Computed values

a-Si$_{3}$N$_{4}$ with 4.3 NH$_{2}$/nm² and 4.3 NH/nm², reaction N-H* + SiMe3Cl → N-SiMe3* + HCl (SiMe3Cl = chlorotrimethylsilane), 1.16 nm² supercell, gas pressure 10 Pa
functional: transition-state theory on rev-vdW-DF2//r²SCAN+rVV10
remark: this method missed its lab check on sticking probabilities; its edge-sharing tetrahedra may be unusually reactive; one patch of a glass that a learned potential made; the adsorbed by-product has given its proton to another atom; the slab has a lower form
log10(net TOF / s⁻¹) at 150 °C, without competing reactions: -7.5
log10(net TOF / s⁻¹) at 250 °C, without competing reactions: -6.4
log10(net TOF / s⁻¹) at 350 °C, without competing reactions: -5.6
log10(net TOF / s⁻¹) at 450 °C, without competing reactions: -5.0

amorphous SiO$_{2}$ with 4.1 OH/nm², reaction MeSH → SMe* + H* (by S-H scission, opening one of the surface's Si-O bonds; MeSH = methanethiol), 1.45 nm² supercell, gas pressure 10 Pa
functional: transition-state theory on ωB97M-V//r²SCAN+rVV10
remark: r2SCAN+rVV10 missed its lab check on sticking probabilities; a lower path may exist; one patch of a glass that a learned potential made; the product can fall back, so it assumes a further step that takes 1 s; the slab has a lower form; with estimated vibrations
log10(net TOF / s⁻¹) at 150 °C, without competing reactions: -15.2
log10(net TOF / s⁻¹) at 250 °C, without competing reactions: -14.6
log10(net TOF / s⁻¹) at 350 °C, without competing reactions: -14.4
log10(net TOF / s⁻¹) at 450 °C, without competing reactions: -14.1

amorphous Al$_{2}$O$_{3}$ with 7.2 OH/nm², reaction [CH3O3S]* + MoO2Cl2 → Cl* + [CH3O3S]MoO2Cl at a full inhibitor layer of methanesulfonic acid (bound by MeSO3H + OH* → CH3SO3* + H2O; 3.6 per nm²), less one molecule per cell,, 1.11 nm² supercell, gas pressure 10 Pa
functional: transition-state theory on r²SCAN+rVV10
remark: not checked against measurements; one patch of a glass that a learned potential made; the slab has a lower form; with estimated vibrations
log10(net TOF / s⁻¹) at 250 °C, without competing reactions: -6.1
log10(net TOF / s⁻¹) at 400 °C, without competing reactions: -4.8
log10(net TOF / s⁻¹) at 550 °C, without competing reactions: -4.0

clean Ru(0001), reaction [C5H6O2]H* + TiCl4 → [C5H6O2]TiCl3* + HCl at a full inhibitor layer of acetylacetone (enol) (bound by Hacac → C5H7O2* + ½ H2; 2.5 per nm²), 1.57 nm² supercell, gas pressure 10 Pa
functional: transition-state theory on r²SCAN+rVV10
remark: not checked against measurements; from a constrained structure, not a true saddle; the top may be a constrained point on the way into the layer; with estimated vibrations
log10(net TOF / s⁻¹) at 150 °C, without competing reactions: 2.3
log10(net TOF / s⁻¹) at 250 °C, without competing reactions: 2.3
log10(net TOF / s⁻¹) at 350 °C, without competing reactions: 2.2

clean W(110), reaction HfCpCl3 → C5H4Cl3Hf* + H* (by C-H scission; HfCpCl3 = trichloro(cyclopentadienyl)hafnium) at a full inhibitor layer of acetic acid (bound by AcOH → C2H3O2* + ½ H2; 7.4 per nm²), less one molecule per cell,, 1.48 nm² supercell, gas pressure 10 Pa
functional: transition-state theory on r²SCAN+rVV10
remark: not checked against measurements; from a constrained structure, not a true saddle; the final products' energy is unknown; with estimated vibrations
log10(net TOF / s⁻¹) at 150 °C, without competing reactions: -41.7
log10(net TOF / s⁻¹) at 250 °C, without competing reactions: -34.1
log10(net TOF / s⁻¹) at 350 °C, without competing reactions: -28.9

amorphous HfO$_{2}$ with 6.7 OH/nm², reaction O-H* + Hf(OtBu)4 → O-Hf(OtBu)3* + tBuOH (Hf(OtBu)4 = tetrakis(tert-butoxo)hafnium) at a full inhibitor layer of bis(dimethylamino)dimethylsilane (bound by SiMe2(NMe2)2 + H* → SiC4H12N* + C2H7N; 1.7 per nm²), 1.19 nm² supercell, gas pressure 10 Pa
functional: transition-state theory on ωB97M-V//r²SCAN+rVV10
remark: not checked against measurements; a higher saddle may lie on the way; a surface atom is drawn up, over an unknown barrier; an unconfirmed saddle; crowded by its periodic images; one patch of a glass that a learned potential made; with estimated vibrations
log10(net TOF / s⁻¹) at 150 °C, without competing reactions: -10.2
log10(net TOF / s⁻¹) at 250 °C, without competing reactions: -9.1
log10(net TOF / s⁻¹) at 350 °C, without competing reactions: -8.3